{"compound": "α-cristobalite SiO2(101) surface with 4.9 single silanol groups per nm²", "system": "C atom (in C2H6InO3; bonded to 3 H and O) of the adsorbed product of the step O-InMe2* + O3 → O-InMe(OOOMe)* (earlier: InMe3 binds at O-H and loses Me as CH4), coverage 0.61 per nm²", "method": "r2SCAN+rVV10", "remark": "the product may have lower forms", "interatomic distance between bonded C and H atoms [Å]": 1.09, "interatomic distance between bonded C and O atoms [Å]": 1.43, "height relative to the topmost heavy atom of the surface before adsorption [Å]": 2.1}